Computed values

pristine monoclinic ZrO$_{2}$(-111), surface Zr atom (bonded to 6 O, and to N of the adsorbate; 0.9 Å below the adsorbate-free surface's top heavy atom; one of 2 alike) beside intact adsorbed Hf(NMe2)4, coverage = 0.75/nm2 by r2SCAN ΔSCF on r2SCAN+rVV10 geometries (remark: its lab check passed, but had no case like this; less sure for a transition metal in a compound) -> core-level Zr 3d5/2 binding-energy shift (relative to the substrate's own line) -0.29 eV, initial-state part of the Zr 3d5/2 shift (relative to the substrate's own line) -0.25 eV, final-state (screening) part of the Zr 3d5/2 shift (relative to the substrate's own line) -0.04 eV